We ran DFT (r2SCAN) on La2Mg2In3 (Cmcm, no. 63) and found that its elastic modulus c11 is 98.1 GPa, its elastic modulus c12 is 24.4 GPa, its elastic modulus c13 is 37.2 GPa, its elastic modulus c22 is 111 GPa, its elastic modulus c23 is 24.7 GPa and its elastic modulus c33 is 84.9 GPa.

When ZrV8W3 (P3m1, no. 156) is calculated with DFT (r2SCAN), the elastic modulus c11 is 333 GPa, the elastic modulus c12 is 162 GPa, the elastic modulus c13 is 173 GPa, the elastic modulus c33 is 290 GPa, the elastic modulus c44 is 79.6 GPa and the elastic modulus c14 is 3.5 GPa.

When C15H11BrO2S (P-1) is calculated with r²SCAN+rVV10, the elastic modulus c11 is 17.0 GPa, the elastic modulus c12 is 12.6 GPa, the elastic modulus c13 is 7.8 GPa, the elastic modulus c22 is 16.6 GPa, the elastic modulus c23 is 8.7 GPa and the elastic modulus c33 is 30.1 GPa.

When BaAg2F8 (I-4) is calculated with DFT (r2SCAN), the elastic modulus c16 is -2.8 GPa.

We ran DFT (r2SCAN) on Zr3(AsO4)4(O2)2 (P-1, no. 2) and found that its elastic modulus c45 is 13.8 GPa, its elastic modulus c46 is -3.3 GPa and its elastic modulus c56 is -4.2 GPa.

We ran r²SCAN+rVV10 on InSn2I5 (I4/mcm, no. 140) and found that its elastic modulus c11 is 28.0 GPa, its elastic modulus c12 is 14.1 GPa, its elastic modulus c13 is 9.0 GPa, its elastic modulus c33 is 27.5 GPa, its elastic modulus c44 is 8.3 GPa and its elastic modulus c66 is 16.6 GPa.

We ran DFT (r2SCAN) on Pr2(HPO3)3·H2O (P21/c, no. 14) and found that its elastic modulus c46 is -0.5 GPa.

When C16H11CdIN2O (P-1, no. 2) is calculated with r²SCAN+rVV10, the elastic modulus c45 is -0.6 GPa, the elastic modulus c46 is 0.1 GPa and the elastic modulus c56 is -0.7 GPa.

We ran DFT (r2SCAN) on CaCu4Al2 (I4/mmm) and found that its elastic modulus c11 is 183 GPa, its elastic modulus c12 is 86.6 GPa, its elastic modulus c13 is 43.7 GPa, its elastic modulus c33 is 209 GPa, its elastic modulus c44 is 44.7 GPa and its elastic modulus c66 is 38.9 GPa.

When MgPd2F8 (C2/m, no. 12) is calculated with DFT (r2SCAN), the elastic modulus c11 is 127 GPa, the elastic modulus c12 is 27.4 GPa, the elastic modulus c13 is 26.3 GPa, the elastic modulus c22 is 158 GPa, the elastic modulus c23 is 38.1 GPa and the elastic modulus c33 is 127 GPa.

When Ti(SeO3)2 (R3, no. 146) is calculated with r²SCAN+rVV10, the elastic modulus c11 is 109 GPa, the elastic modulus c12 is 35.4 GPa, the elastic modulus c13 is 13.3 GPa, the elastic modulus c33 is 31.7 GPa, the elastic modulus c44 is 14.9 GPa and the elastic modulus c14 is 5.1 GPa.

We ran DFT (r2SCAN) on BaCr6S8 (R-3) and found that its elastic modulus c11 is 91.8 GPa, its elastic modulus c12 is 24.8 GPa, its elastic modulus c13 is 34.4 GPa, its elastic modulus c33 is 147 GPa, its elastic modulus c44 is 27.8 GPa and its elastic modulus c14 is 4.7 GPa.